DFT results

crystal  space group  case  functional  highest spin magnetic moment among all atomic sites [μ_B]  elastic strain energy [meV atom⁻¹]  tension-positive uniaxial stress [GPa]
tetragonal LiMnAsO$_{4}$ (lithium manganese arsenate)  I$\bar{4}$, tetragonal  ε_[001] = -1.6%, uniaxial  PBE  4.425  0.296  -0.374